Simulation summary

Compound	Symmetry	Case	Method	Remark	Result
silicon	#227	ordered alloy formed by replacing 1 out of every 16 Si atoms with Al, F-43m Si15Al cell, zero net charge, [111] tensile loading, transverse and shear stresses relaxed	r²SCAN	-	lateral strain in the [1-10] direction at 15% elongation -2.2 %; lateral strain in the [1-10] direction at 17.5% elongation -2.3 %; lateral strain in the [1-10] direction at 18.8% elongation -2.4 %; lateral strain in the [1-10] direction at 20% elongation -2.5 %; lateral strain in the [1-10] direction at 21.2% elongation -2.6 %; lateral strain in the [1-10] direction at 22.5% elongation -2.6 %
aluminum nitride	#186	ordered alloy formed by replacing 1 out of every 8 Al atoms with C, B4 parent lattice, cell formula Al7CN8, cell symmetry P3m1, total charge 0, tensile axis [0001], uniaxial stress conditions	r²SCAN	run without spin, though a magnetic state lies lower at the highest stress	lateral strain in the [2-1-10] direction at 8.4% elongation -1.3 %